Simulation summary

| compound | system | method | remark | result |
|---|---|---|---|---|
| aqueous oxidation of the SiF-Si back bond at a corner site of an H-capped Si10 cluster modelling silicon (111), by H2O2 with HCl | 3 further explicit waters, etchant at 1 mol/L, its parts already together, multistep oxidation | r²SCAN-D4/SMD//B3LYP-D4 | this method missed its lab check | relative Gibbs energy of the pre-reactive complex (25 °C, separated reactants as zero) 29.5 kJ mol⁻¹; relative Gibbs energy of the intermediate adduct (25 °C, separated reactants taken as zero) 80.7 kJ mol⁻¹; free energy of the second transition state (Si–O bond forming, Si–Si and O–O bonds breaking, hydrogen transfer) with respect to the isolated reactants at 25 °C 64.5 kJ mol⁻¹; product-complex free energy at 25 °C, referenced to the free reactants -467.9 kJ mol⁻¹ |
| amorphous In-Ga-Zn oxide (In:Ga:Zn = 1:3:2) | O atom (bonded to 1 Ga and 3 Zn; 2.76 Å from the defect) at interstitial H (charge -1; as a hydroxyl; nearest metals Zn at 2.4 Å, Ga at 2.4 Å, In at 2.7 Å, Zn at 2.8 Å and Zn at 2.8 Å) | r2SCAN | not checked against measurements; a learned potential made the glass; metals trap two of the electrons, and in HSE06 such forms are almost never as stable as charge +1; without the cell's charged background, about 0.2 eV higher per unit of positive charge; with the core hole its sign may differ | initial-state ΔBE(O 1s) vs. the O mean in the defect-free film 0.33 eV; O 1s BE shift (initial state only, same atom, defective minus pristine) 0.03 eV |
| initially bare ZrN(100), after adsorbing 2.4 O per nm² | reaction O(g) → O(surface), 0.84 nm² cell | r²SCAN+rVV10 | not checked against measurements; a rebuilt layer, which a real surface needn't reach | mean differential reaction energy over the range from zero to this coverage -6.51 eV |
| an In vacancy near the interface of Al2O3 on In-terminated InP(001) | 6.5 Å into the InP from interface 1, the upper cation-terminated (001) face of InP against Al2O3, at a site bonded to 4 P | HISS | one site in one model; the defect moves or rebonds away from this site; not converged with the cell's size; the same calculation in HSE06 missed its lab check | spacing of the (q/q−1) and (q+1/q) charge transition levels, U_eff = ε(q/q−1) − ε(q+1/q), at q = 0 0.03 eV |
| reduced-density amorphous InGaZnO4 (ρ = 5.24 g cm⁻³) | Ga atom (bonded to 4 O; 3.86 Å from the defect) at an O vacancy (charge 0; the missing O was bonded to 2 Ga and 1 Zn; nearest metals Ga at 1.3 Å, Ga at 1.5 Å, Zn at 3.1 Å, Ga at 3.9 Å and In at 3.9 Å) | r2SCAN | not checked against measurements; a learned potential made the glass; with the core hole its sign may differ | initial-state ΔBE(Ga 1s) vs. the Ga mean in the defect-free film 0.00 eV; Ga 1s BE shift (initial state only, same atom, defective minus pristine) -0.04 eV |
| a-InGaZnO (In:Ga:Zn = 1:3:6) | O atom (of a hydroxyl; neighbours Ga at 1.93 Å (which has 4 O), Zn at 2.09 Å (4 O); H at 0.971 Å; 0.97 Å from the defect) at interstitial H (charge +1; as a hydroxyl; nearest metals Ga at 2.5 Å, Zn at 2.6 Å, In at 3.0 Å, Zn at 3.0 Å and Zn at 3.1 Å), 1 eV broadening, energy scale calibrated to ZnO's measured peak | LAK with a full core hole on r²SCAN geometries | not checked against measurements; a learned potential made the glass | X-ray absorption cross section at the single peak of the oxygen K edge 1.91 Mb |
| bare GaN(10-10) | ordered monolayer of the carboxylic acid C12H24O2 (R-COOH → RCOO* + H*, R = undecyl, H* on a surface anion), 3.04 molecules per nm², 1 per cell | optB88-vdW on rev-vdW-DF2 geometries | this kind of calculation missed its lab check; such changes were mostly too negative | work function shift relative to the uncoated surface, from the vacuum potential step in the absence of band bending -1.16 eV |
| gallium monophosphide (GaP) | N dopant on a P site adjacent to an O dopant on a P site, charge 0, spin 1/2, about Cs symmetry, nucleus: O with 3 Ga at 1.98 to 2.00 Å, part of the defect, 3.08 Å from the atom with the most spin | HSE06 | - | ¹⁷O isotropic hyperfine coupling constant -91.4 MHz; A_dip(¹⁷O) (A∥ = A_iso + 2A_dip) -5.67 MHz; e²qQ/h for ¹⁷O 7.02 MHz; electric field gradient asymmetry parameter 0.00; atomic spin population (Voronoi partitioning) 0.072 electrons; s-orbital spin population in the atom's PAW sphere 0.010 electrons |
| fluorinated wurtzite ZnO(10-10) slab, 11.9 F per nm² | surface O atom (bonded to Mo of the adsorbate; 1.0 Å above the adsorbate-free surface's top heavy atom) beside reacted MoF6 (split into F5MoO (with O from the slab, on Zn) and F (on Zn)), coverage 0.75 per nm² | r²SCAN ΔSCF on r²SCAN+rVV10 geometries | its lab check passed, but had no case like this; the surface is metastable, as it has a lower form; other products may be lower; less sure, as electrons probably drifted into a level that the hole pulls down | O 1s BE (vs. E_vac of the adsorbate-free surface, one-point calibration to experiment) 538.53 eV; O 1s CLS relative to the substrate component 1.36 eV; core-hole screening contribution to the O 1s BE shift relative to the substrate signal 0.25 eV |
| bare (111) slab of bixbyite-phase In2O3 | O atom (in HO2; bonded to O, and to 2 In of the surface) of reacted H2O2 (split into HO2 (on In) and H (on O)), coverage 0.56 per nm² | HSE06 ΔSCF on r²SCAN+rVV10 geometries | other products may be lower; less sure, as electrons probably drifted into a level that the hole pulls down | O 1s BE (vs. E_vac of the adsorbate-free surface, one-point calibration to experiment) 537.43 eV; O 1s CLS relative to the substrate component 2.53 eV |
| bare Cu(111) | C atom (bonded to H and 2 C; one of 3 alike) of intact adsorbed pyridine, coverage 1.14 per nm² | r²SCAN ΔSCF on r²SCAN+rVV10 geometries | not checked against measurements; a charge-transfer final state, so the main line may lie higher | core-level C 1s binding-energy shift (relative to C bonded to H and 2 C in gaseous pyridine, a mean over 3 such atoms, after adding the adsorbate-free surface's work function) -0.90 eV; final-state (screening) part of the C 1s shift (relative to C bonded to H and 2 C in gaseous pyridine, a mean over 3 such atoms, after adding the adsorbate-free surface's work function) -2.46 eV |
| a 2-atom Co cluster on α-cristobalite SiO2(101) with 4.9 NH2 per nm² | lowest form found, unreacted with the surface | PBEsol | the same calculation in r2SCAN+rVV10 missed its lab check; rests on an intact structure that is metastable against reacting with the surface; the surface is metastable, as it has a lower form | binding energy per atom relative to isolated adatoms (positive = bound) 0.22 eV; energy cost of splitting off one atom as an isolated adatom 0.44 eV; E/atom above the bulk metal 3.29 eV; binding energy per atom relative to free atoms (positive = bound) 2.53 eV |